PBEsol predicts that a sheet of In2ClBr (+3% biaxial strain in its plane) (remark: doubtful) has a VBM depth below vacuum of 4.96 eV.
revPBE gives an ultrathin sheet of BiSbSe₃ a VBM depth below vacuum of 5.51 eV.
WC gives an ultrathin sheet of SnZrS₄ (under an in-plane biaxial strain of +0.5%) a VBM depth below vacuum of 6.56 eV.
SCAN predicts that a sheet of Pt3TeSSe4 (remark: doubtful) has a VBM depth below vacuum of 5.86 eV.
PBEsol gives a sheet of BiSbTe3 a VBM depth below vacuum of 5.15 eV.
HSEsol predicts that an ultrathin sheet of SnGeS₄ (+1% in-plane uniaxial strain perpendicular to the shortest lattice vector) has a VBM depth below vacuum of 7.17 eV.
r2SCAN predicts that a sheet of GeSb2Te4 (remark: doubtful) has a VBM depth below vacuum of 4.67 eV.
PBEsol predicts that an ultrathin sheet of SnBr₂ has a VBM depth below vacuum of 6.37 eV.
PBEsol gives a sheet of Hf4TiSnS12 a VBM depth below vacuum of 6.29 eV.
PBE predicts that an ultrathin sheet of Sb₂S₃ (uniaxial strain of +1.6% parallel to the shortest primitive vector, no Poisson relaxation) has a VBM depth below vacuum of 5.94 eV.
HSE06@PBE gives an ultrathin sheet of ZrHfO₄ (+1% in-plane uniaxial strain perpendicular to the shortest lattice vector) a VBM depth below vacuum of 9.01 eV.
SCAN gives a sheet of Pb4S2SeTe (remark: doubtful) a VBM depth below vacuum of 4.42 eV.
r²SCAN+rVV10 gives an ultrathin sheet of Pt₂SnS₂Te₃Se (uniaxial Δa/a0 = -2.4%, with a the shortest lattice vector) (remark: doubtful) a VBM depth below vacuum of 5.42 eV.
PBEsol gives a sheet of Hf4TiSe10 a VBM depth below vacuum of 5.32 eV.
PBEsol predicts that a sheet of SnSe (+2% biaxial strain in its plane) has a VBM depth below vacuum of 4.50 eV.
HSE06 predicts that an ultrathin sheet of InS (under an in-plane biaxial strain of +1.6%) has a VBM depth below vacuum of 6.83 eV.
SCAN predicts that a sheet of GeBi2Se2Te2 (remark: doubtful) has a VBM depth below vacuum of 5.95 eV.
PBEsol predicts that an ultrathin sheet of In₈Te₂Se₅S (-3% in-plane uniaxial strain perpendicular to the shortest lattice vector) has a VBM depth below vacuum of 5.88 eV.
MS2 gives a sheet of InSe a VBM depth below vacuum of 6.18 eV.
BLYP predicts that an ultrathin sheet of Sc₂Se₂Te (under an in-plane biaxial strain of +1.5%) (remark: doubtful) has a VBM depth below vacuum of 5.39 eV.
LDA predicts that a sheet of GeSe (+1.5% biaxial strain in its plane) has a VBM depth below vacuum of 4.66 eV.
PBEsol predicts that a sheet of SnPtSe4 (+1.2% biaxial strain in its plane) has a VBM depth below vacuum of 5.54 eV.
AM05 gives an ultrathin sheet of Ga₂Sb₂S₃Te₂Se (remark: doubtful) a VBM depth below vacuum of 4.52 eV.
PBE predicts that a sheet of WMoS2Se2 (+2.25% biaxial strain in its plane) has a VBM depth below vacuum of 5.46 eV.